W3MoSe6Te2 in P3m1, no. 156
functional: PBE+D3(BJ)
electron effective mass: 0.53 electron masses

ZrSi2O6 in C222, no. 21, at 4.5 GPa
functional: LAK
electron effective mass: 0.56 electron masses

TiSiC2 in P6_3mc, no. 186
functional: GGA-PBE
electron effective mass: 0.38 electron masses

Al8As7P in Pmm2, no. 25
functional: GGA-PBEsol
remark: doubtful
electron effective mass: 0.30 electron masses

Ga4Al2P3Sb3 in P-4m2, no. 115
functional: LDA
electron effective mass: 0.07 electron masses

Mo2SeS3, sheet
functional: r²SCAN
electron effective mass: 0.50 electron masses

Zn2In3AlO8 in R-3m, no. 166
functional: GGA-PBE
electron effective mass: 0.22 electron masses

WMoSe4, 2D sheet, +0.5% in-plane biaxial strain
functional: GLLB-SC
electron effective mass: 0.43 electron masses

NaCdHBr2 in Pmmm, no. 47, with the lattice vectors of NaZnHBr2
functional: PBEsol+D3(BJ)
electron effective mass: 0.57 electron masses

Rb4Si2GeCS2 in Cm, no. 8
functional: GLLB-SC
electron effective mass: 0.80 electron masses

Si2GeO6 in C2, no. 5, (001) in-plane biaxial strain of +1.6%
functional: r²SCAN
electron effective mass: 0.53 electron masses

Ga3AlP4 in P3m1, no. 156
functional: GGA-PBEsol
electron effective mass: 0.29 electron masses